{"compound": "Ta4SnSe10", "space_group": "R3m", "system": "+1.2% biaxial strain in the (0001) plane", "method": "PBE+D3(BJ)", "calculated band gap [eV]": 0.0}
{"compound": "2H-stannic sulfide", "space_group": "P-3m1", "system": "under biaxial strain of +1% in the (0001) plane", "experimental value": "unstrained SnS2 (P-3m1): band gap 2.2 eV (298 K, direct)", "method": "GW (G0W0 from PBE)", "calculated band gap [eV]": 1.9}
{"compound": "wurtzite zinc monosulfide", "system": "+0.5% uniaxial strain parallel to [0001]", "experimental value": "unstrained ZnS (2H, P63mc): band gap 3.91 eV (2 K, gap at Gamma)", "method": "HSE06@PBE", "calculated band gap [eV]": 3.2}
{"compound": "monoclinic zirconium chloride (ZrCl4)", "space_group": "P2/c", "method": "optB88-vdW", "calculated band gap [eV]": 3.4}
{"compound": "orthorhombic ordered Ga0.5Al0.5N", "space_group": "Pmn21", "system": "-1.2% uniaxial strain parallel to [100]", "method": "HSE06@PBE", "calculated band gap [eV]": 4.0}
{"compound": "monoclinic ordered W0.125Mo0.875N", "space_group": "Cm", "system": "under biaxial strain of -3% in the (010) plane", "method": "DFT-r2SCAN", "calculated band gap [eV]": 0.0}
{"compound": "tetragonal ordered Ca0.5Sr0.5O2", "space_group": "I422", "system": "-1.5% uniaxial strain parallel to [001]", "method": "HSE06@PBE", "calculated band gap [eV]": 4.9}
{"compound": "rhombohedral scandium trichloride (ScCl3)", "space_group": "R-3", "method": "DFT (LDA)", "calculated band gap [eV]": 3.4}
{"compound": "InAlO3", "space_group": "R32", "system": "+2.25% uniaxial strain along [1-100]", "method": "MS2", "calculated band gap [eV]": 2.7}
{"compound": "rhombohedral barium metatitanate", "experimental value": "BaTiO3 (tetragonal, P4mm): band gap 3.3 eV", "method": "GW (G0W0 from PBE)", "calculated band gap [eV]": 3.9}
{"compound": "α-hafnium nitride bromide", "system": "under an applied pressure of 6 GPa", "method": "PBE0@PBE", "calculated band gap [eV]": 4.0}
{"compound": "tetragonal MoAg", "space_group": "P4/mmm", "system": "under biaxial strain of +1.2% in the (001) plane", "method": "AM05", "calculated band gap [eV]": 0.0}